At the RPBE level, a near-interface Si dangling bond with three O back-bonds at SiO2/Si-strained Si0.75Ge0.25(001) (3.6 Å into the amorphous SiO2 from interface 2, total charge 0, reaction: Si-H + HF → Si-F + H2) (remark: one path at one site in one model; the products have a lower arrangement; not checked against measurements) shows a relative energy of the final state (zero = neutral passivated site alone + HF gas) of -0.89 eV.

According to hybrid DFT (HSE06), an Au_{Hf} center in baddeleyite-type hafnium oxide (N↑ − N↓ equivalent to 0 μB at q = +1 and 1 μB at q = 0, higher-lying local minimum at q = 0) (remark: one charge is never the lowest (negative U); such energies were too low in their lab check) has a vertical transition energy for radiative electron capture, initial charge state +1 of 2.71 eV and a vertical photoionisation energy for electron release from charge state 0 of 5.28 eV.